{"compound": "TaSiC2", "space_group": "P3m1, #156", "system": "(0001) biaxial strain, ε = +0.8%", "method": "r2SCAN", "mean atomic volume [A^3/atom]": 12.4}
{"compound": "PdPbCl6", "space_group": "R-3m, #166", "method": "HSEsol", "calculated Eg (direct) [eV]": 1.520}
{"compound": "Al4NP2As", "space_group": "Pmm2, #25", "method": "HSE06", "lattice parameter a [Å]": 3.730, "length of lattice vector b [Å]": 3.733, "lattice parameter c [Å]": 10.26, "D_calc [g/cm³]": 3.010, "mean nearest-neighbor separation [Å]": 2.230}
{"compound": "Al6N5As", "space_group": "R3, #146", "method": "DD-RSH-CAM", "calculated band gap Eg [eV]": 3.50}
{"compound": "YInI", "space_group": "P-3m1, #164", "method": "rev-vdW-DF2", "mean atomic volume [A^3/atom]": 32.6}
{"compound": "CoCu3", "space_group": "Cmmm, #65", "system": "same cell size and shape as CoPt3", "method": "HSE06", "net magnetic moment μ [μ_B/atom]": 0.59}
{"compound": "Zn2Pb2As3P", "space_group": "C2", "method": "vdW-DF-cx", "DOS near EF (about ±0.2 eV) [states/eV per atom]": 0.052}
{"compound": "K2PbAs2", "space_group": "Ibam", "method": "PBEsol", "G_VRH [GPa]": 4.85, "E_Hill [GPa]": 13.41, "isotropic Poisson ratio (VRH)": 0.381, "polycrystalline longitudinal sound velocity [km/s]": 2.471, "polycrystalline transverse sound velocity [km/s]": 1.082}
{"compound": "ZrSc2Pt3In3", "space_group": "Amm2, #38", "method": "r2SCAN", "DOS near EF (about ±0.2 eV) [states/eV per atom]": 0.521}
{"compound": "NaLi2CrO4", "space_group": "I-42m, #121", "method": "HSE06", "calculated band gap Eg [eV]": 2.15}
{"compound": "La2BiTe", "space_group": "Cmme, #67", "method": "optB86b-vdW", "remark": "doubtful: it includes the strain energy of another functional's geometry", "total-energy difference E − E(ordered I41/amd) [meV/atom]": 1.976}
{"compound": "VNi", "space_group": "P4/mmm, #123", "method": "r2SCAN", "mean atomic volume [A^3/atom]": 11.6}
{"compound": "As", "space_group": "Imma", "method": "r²SCAN+D3(BJ)", "DOS near EF (about ±0.4 eV) [states/eV per atom]": 0.097}
{"compound": "SnCd3STe3", "space_group": "P3m1, #156", "system": "(11-20) biaxial strain, ε = -1.6%", "method": "HSE06", "lattice parameter a [Å]": 4.685, "lattice parameter c [Å]": 13.88, "D_calc [g/cm³]": 5.393, "mean nearest-neighbor separation [Å]": 2.754, "shortest S–neighbor distance in the first coordination shell [Å]": 2.554, "longest S bond length in the first coordination shell [Å]": 2.738}
{"compound": "LaFCl2", "space_group": "R3m, #160", "system": "uniaxial strain ε = +0.5% along [1-100]", "method": "PET-MAD-S 1.6+D3(BJ) (machine-learned potential)", "energy relative to the unstrained structure [meV/atom]": 0.139, "uniaxial stress σ (positive in tension) [GPa]": 0.395}
{"compound": "CsMg4N2As", "space_group": "P4/mmm, #123", "method": "LDA", "calculated Eg (direct) [eV]": 0.393}